HSE06 run on MnAcNdLaPO3Te [R-3m] finished: V/N = 21 Å3/atom
r2SCAN run on BaGe2P2 [P42mc] finished: net spin moment = 0.0 μB per atom
r²SCAN+U run on Lu2NiO4 [P21/c] finished: maximum on-site magnetic moment = 1.66 Bohr magnetons, saturation magnetisation μ_0M_s = 0.00 T, FM stabilisation energy against the most favourable competing order = -37 meV per magnetic atom
r2SCAN run on YScO3 (yttrium orthoscandate) [Ibca] finished: formation energy from the elements = -3.8 eV atom⁻¹
r2SCAN run on Ni6CoLa12 [Im-3] finished: ρ = 6.73 g/cm3, energy above the convex hull of competing phases = 51 meV per atom, E_coh per atom = 4.35 eV atom⁻¹, DOS at the Fermi level = 0.75 per eV per atom
r2SCAN run on MnZr2B6 [Pbam] finished: bulk modulus B0 = 209 GPa
r2SCAN run on Be12Ta3C10 [P4/mmm] finished: formation energy from the elements = -0.2 eV atom⁻¹
r²SCAN+rVV10 run on Rh8Mn7P [Pm-3m] finished: formation energy from the elements = -0.5 eV atom⁻¹
r2SCAN run on skutterudite cobalt triarsenide, (100) slab, no spin finished: specific surface energy = 1.2 J/m^2
r2SCAN run on Zr2AlNi2N5 [P-1] finished: formation energy from the elements = -1.0 eV atom⁻¹
r2SCAN run on GaTiN2 [P2/m] finished: ρ = 4.54 g/cm3, energy above the convex hull of competing phases = 442 meV per atom, E_coh per atom = 5.13 eV atom⁻¹
r²SCAN+rVV10 run on B14Se5 [Cm] finished: bulk modulus B0 = 89 GPa
r2SCAN run on Fe3Nb5 [I4/mcm] finished: maximum on-site magnetic moment = 2.33 Bohr magnetons, saturation magnetisation μ_0M_s = 0.12 T, magnitude of the spin polarisation of the Fermi-level density of states = 18 %, FM stabilisation energy against the most favourable competing order = -89.9 meV per magnetic atom
PBEsol run on Sn3NiCo3TiZr2 [P3m1] (remark: the magnetic order is undecided) finished: maximum on-site magnetic moment = 0.70 Bohr magnetons, saturation magnetisation μ_0M_s = 0.07 T, magnitude of the spin polarisation of the Fermi-level density of states = 100 %, FM stabilisation energy against the most favourable competing order = 3 meV per magnetic atom
r²SCAN+U run on Sr2AlGeRu2O10 [Pc] finished: maximum on-site magnetic moment = 1.47 Bohr magnetons, saturation magnetisation μ_0M_s = 0.06 T, FM stabilisation energy against the most favourable competing order = -96 meV per magnetic atom
PBEsol run on Mo3TiAlN6 [P6322] finished: net spin moment = 0.0 μB per atom